DFT results

Si on Ti's site in a stack of monoclinic HfO2(010) between TiN(001) electrodes, in the electrode's outer plane at interface 1, at a site bonded to 5 N + 1 O, 9.4×10¹³ per cm² / r2SCAN meta-GGA (remark: one site in one model) / shortest bond length of the Si atom, to O 1.68 Å / silicon Bader charge 3.11 e